Computed values

r²SCAN+rVV10 gives (ethylcyclopentadienyl)(pyrrolyl)ruthenium adsorbed on a full inhibitor layer of butanethiol (bound by BuSH → C4H9S* + ½ H2; 5.7 per nm²), less one molecule per cell, on clean Ru(0001) surface (cell footprint 1.57 nm²) a smallest separation between an N atom of the molecule and an H atom of an inhibitor of 2.63 Å, a z(Ru, precursor) − z(top heavy atom, undisturbed layer) of 1.2 Å and a Bader charge of the adsorbate of 0.01 e.